Computed values

* clean C54-TiSi2(001), reaction HfCl4 → HfCl3* + Cl* at a full inhibitor layer of aniline (bound by aniline → C6H6N* + H*; 4.5 per nm²), cell footprint 1.57 nm², gas pressure set to 10 Pa: transition-state theory on optB88-vdW//r²SCAN+rVV10 (remark: not checked against measurements; from a constrained structure, not a true saddle; the inhibitors move aside, over an unknown barrier; the slab has a lower form; the top may be a constrained point on the way into the layer; with estimated vibrations) log10 of the rate constant of the reaction from the adsorbed state in s⁻¹ (250 °C) -13.4
* a single Mo adatom on Cu(100) with a quarter monolayer of N: r²SCAN+rVV10 (remark: this method missed its lab check on metal adatoms; the adatom is metastable, as it's lower once it enters or rearranges the surface; the added element's arrangement is assumed) adsorption energy from the free atom (negative if bound) -4.739 eV